First-principles data

hydroxylated m-HfO2(-111) slab with 2.3 singly coordinated and 2.3 bridge-bonded OH groups per nm² of surface, Hf atom (in C6H16HfN2; bonded to 2 N, and to 3 O of the surface) of the adsorbed product of the step O-H* + O-Hf(NEtMe)3* → (O)2Hf(NEtMe)2* + HNEtMe (earlier: Hf(NEtMe)4 binds at O-H and loses NEtMe as HNEtMe), coverage 0.76 × 10¹⁴ cm⁻²
functional: PBEsol ΔSCF on r2SCAN+rVV10 geometries
remark: its lab check passed, but had no case like this; the product may have lower forms; less sure for a transition metal in a compound
Hf 4f7/2 chemical shift referenced to the substrate's own Hf 4f7/2 line: -0.71 eV